Calculated properties

Task: estimate the r²SCAN result for Ba3Ir4Sn16 (I4/mmm, tetragonal).
Answer: ⟨V_Bader⟩(Ba) 29.7 Å^3, ⟨V_Bader⟩(Ir) 26.5 Å^3 and ⟨V_Bader⟩(Sn) 27.2 Å^3

Q: What does r²SCAN give for Ti8CoAg3 (P4/mmm, tetragonal)?
A: The ⟨V_Bader⟩(Ti) is 13.8 Å^3, the ⟨V_Bader⟩(Co) is 17.7 Å^3 and the ⟨V_Bader⟩(Ag) is 22.0 Å^3.